Compound  Symmetry  System  Theory  Result
ilmenite-type magnesium metagermanate  R-3  temp. 600 K  DFT (r2SCAN)  lattice contribution to the thermal conductivity 7.7 W/(m K); κ_lat without phonon-isotope scattering 7.8 W/(m K); polycrystalline lattice thermal conductivity (100 nm grain size) 5.6 W/(m K); thermal diffusivity of the lattice 2.0 mm²/s; constant-volume volumetric heat capacity ρc_v 3.87 MJ/(m³ K); anharmonic phonon linewidth as a percentage of phonon frequency (weighted by heat capacity) 2.7
Sr3B2S6  C2/c  at 600 K  DFT (r2SCAN)  cubic-to-harmonic force ratio in percent at classical thermal displacements 24; 4ph percentage of the scattering rate of heat-carrying modes 14; coherence contribution to lattice thermal conductivity in percent 31